Calculated properties

When In₅P₃As₂ (112̄0) (R3̄m, No. 166) (7.8 Å film) is calculated with LDA (remark: doubtful: it includes the strain energy of another functional's geometry), the surface energy per unit area is 0.74 J m⁻².
When the (101) surface plane of Mn-Al compound MnAl (P4/mmm, No. 123) (12.8 Å film) is calculated with mBEEF (remark: doubtful: it includes the strain energy of another functional's geometry), the surface energy per unit area is 1.64 J m⁻².
When the (101̄0) surface plane of scandium bismuth selenide (Sc₂BiSe) (R3̄m, No. 166) (3.4 Å film) is calculated with r2SCAN+D3(BJ) (remark: doubtful: it includes the strain energy of another functional's geometry), the surface energy per unit area is 1.14 J m⁻².
We ran sX-LDA on CsHgFCl₂ (010) (P2₁/m, No. 11) (11.2 Å film) (remark: doubtful: it includes the strain energy of another functional's geometry) and found that its surface energy per unit area is 0.23 J m⁻².
We ran r²SCAN on the (110) surface plane of Pd-Al compound PdAl₂ (Fm3̄m, No. 225) (14.6 Å film) and found that its surface energy per unit area is 1.40 J m⁻².
When the (110) surface plane of Zr-Mn-Rh compound Zr₂MnRh (P4/mmm, No. 123) (11.3 Å film) is calculated with HSE (remark: doubtful: it includes the strain energy of another functional's geometry), the surface energy per unit area is 1.49 J m⁻².
We ran PET-MAD-S 1.6 (machine-learned potential) on the (110) surface plane of Zr-Cu-Zn compound ZrCu₂Zn (Fm3̄m, No. 225) (8.7 Å film) and found that its surface energy per unit area is 1.79 J m⁻².
We ran BLYP on the (001) surface plane of Mg-Pt-Ag compound Mg₆Pt₅Ag (P2/m, No. 10) (13.7 Å film) (remark: doubtful: it includes the strain energy of another functional's geometry) and found that its surface energy per unit area is 0.87 J m⁻².